Simulation summary

compound, system, method, remark, result
CdTe, "scandium atom occupying a cadmium lattice site, charge +1, atom: Cd with 4 Te at 2.82 to 2.90 Å, 4.7 Å from the defect", HSE06 ΔSCF on r2SCAN geometries, "such values missed their lab check, which had only other elements", ΔEB(Cd 3d) relative to the perfect crystal 0.31 eV
monoclinic HfO₂, "cadmium atom occupying a hafnium lattice site, charge 0, atom: Cd with 6 O at 2.14 to 2.42 Å, part of the defect", r2SCAN ΔSCF, "such values missed their lab check, which had only other elements", "Cd 3d binding energy minus that of cadmium substituting for hafnium in charge state -2 0.68 eV; Cd 3d BE shift due to initial-state effects, relative to the Cd-on-Hf defect at q = -2 0.75 eV; core-hole screening contribution to the Cd 3d binding-energy shift with respect to substitutional Cd_Hf with charge -2 -0.07 eV"